DFT-r2SCAN run on YNb2Ru3 (P4/mmm), neutral point defect Ru_Nb, 24 atoms per supercell finished: DOS within ~0.4 eV of EF = 0.801 states/eV per atom